First-principles data

| formula | space group | method | result |
|---|---|---|---|
| CaLa3Au4 | I4/mmm | DFT-r2SCAN | Au-site Vzz -1.20 ×10²¹ V/m²; electric field gradient asymmetry η at the gold nucleus 0.71 |
| NiIrGe2 | Pmc21 | DFT-r2SCAN | Ir-site Vzz 13.5 ×10²¹ V/m²; electric field gradient asymmetry η at the iridium nucleus 0.82 |
| Pt2CuAu | C2/m | DFT-r2SCAN | Au-site Vzz -8.14 ×10²¹ V/m²; electric field gradient asymmetry η at the gold nucleus 0.93; unsigned quadrupole coupling constant (QCC) of Au 108 MHz; position of the highest-frequency peak in the gold NQR spectrum 61.1 MHz |
| CsHgIn2Br8 | R-3 | r²SCAN+rVV10 | Hg-site Vzz -0.26 ×10²¹ V/m²; electric field gradient asymmetry η at the mercury nucleus 0.05 |
| Y2Ir3Ge | P63/mmc | DFT-r2SCAN | Ir-site Vzz -21.3 ×10²¹ V/m²; electric field gradient asymmetry η at the iridium nucleus 0.80; unsigned quadrupole coupling constant (QCC) of Ir 421 MHz; position of the highest-frequency peak in the iridium NQR spectrum 232 MHz |
| Pt4ZnAl3 | I4/mmm | DFT-r2SCAN | Pt-site Vzz 9.34 ×10²¹ V/m²; electric field gradient asymmetry η at the platinum nucleus 0.08 |
| PdAuGe2 | P21/m | DFT-r2SCAN | Au-site Vzz 7.46 ×10²¹ V/m²; electric field gradient asymmetry η at the gold nucleus 0.63 |
| LaPtAuCd2 | I4mm | DFT-r2SCAN | Pt-site Vzz -27.1 ×10²¹ V/m²; electric field gradient asymmetry η at the platinum nucleus 0.00 |
| La2Ir4AuGe3 | P-4m2 | DFT-r2SCAN | Au-site Vzz -3.03 ×10²¹ V/m²; electric field gradient asymmetry η at the gold nucleus 0.00 |
| Pd9PtSn2 | P4/mmm | DFT-r2SCAN | Pt-site Vzz -5.87 ×10²¹ V/m²; electric field gradient asymmetry η at the platinum nucleus 0.00 |
| Pd8Pt2Cu | C2/m | DFT-r2SCAN | Pt-site Vzz -2.38 ×10²¹ V/m²; electric field gradient asymmetry η at the platinum nucleus 0.14 |
| Sc4Rh3Pt | R-3m | DFT-r2SCAN | Pt-site Vzz -0.08 ×10²¹ V/m²; electric field gradient asymmetry η at the platinum nucleus 0.00 |
| Zr3Co2Ir | Cmmm | DFT-r2SCAN | Ir-site Vzz 15.6 ×10²¹ V/m²; electric field gradient asymmetry η at the iridium nucleus 0.29 |
| Ba2AuGaN | P21/m | r²SCAN+rVV10 | Au-site Vzz 37.1 ×10²¹ V/m²; electric field gradient asymmetry η at the gold nucleus 0.16; unsigned quadrupole coupling constant (QCC) of Au 491 MHz; position of the highest-frequency peak in the gold NQR spectrum 246 MHz |
| V3AuN | Cmmm | DFT-r2SCAN | Au-site Vzz 7.13 ×10²¹ V/m²; electric field gradient asymmetry η at the gold nucleus 0.90; unsigned quadrupole coupling constant (QCC) of Au 94.4 MHz; position of the highest-frequency peak in the gold NQR spectrum 53.2 MHz |
| RbFe2AuI8 | C2/m | r²SCAN+U+rVV10 | Au-site Vzz -12.4 ×10²¹ V/m²; electric field gradient asymmetry η at the gold nucleus 0.60; unsigned quadrupole coupling constant (QCC) of Au 164 MHz; position of the highest-frequency peak in the gold NQR spectrum 86.8 MHz |
| PtZn8 | I4/mmm | DFT-r2SCAN | Pt-site Vzz 4.15 ×10²¹ V/m²; electric field gradient asymmetry η at the platinum nucleus 0.00 |
| CaScHfIr2 | I-4m2 | DFT-r2SCAN | Ir-site Vzz -26.0 ×10²¹ V/m²; electric field gradient asymmetry η at the iridium nucleus 0.06; unsigned quadrupole coupling constant (QCC) of Ir 514 MHz; position of the highest-frequency peak in the iridium NQR spectrum 257 MHz |
| BaCaMg2Pd | P4/mmm | DFT-r2SCAN | Mg-site Vzz -3.17 ×10²¹ V/m²; electric field gradient asymmetry η at the magnesium nucleus 0.12; unsigned quadrupole coupling constant (QCC) of Mg 15.3 MHz; position of the highest-frequency peak in the magnesium NQR spectrum 4.56 MHz |
| PtAl3 | Cmcm | DFT-r2SCAN | Pt-site Vzz -12.8 ×10²¹ V/m²; electric field gradient asymmetry η at the platinum nucleus 0.55 |
| Zr2PtGe | P21/m | DFT-r2SCAN | Pt-site Vzz 10.4 ×10²¹ V/m²; electric field gradient asymmetry η at the platinum nucleus 0.31 |
| Sr2CaPd6PtB2 | R-3m | DFT-r2SCAN | Pt-site Vzz -31.8 ×10²¹ V/m²; electric field gradient asymmetry η at the platinum nucleus 0.00 |
| SrMgOsO6 | P312 | DFT-r2SCAN | Os-site Vzz -0.76 ×10²¹ V/m²; electric field gradient asymmetry η at the osmium nucleus 0.00; unsigned quadrupole coupling constant (QCC) of Os 15.8 MHz; position of the highest-frequency peak in the osmium NQR spectrum 7.90 MHz |
| LaAuAsF | P4/nmm | DFT-r2SCAN | Au-site Vzz -0.23 ×10²¹ V/m²; electric field gradient asymmetry η at the gold nucleus 0.00 |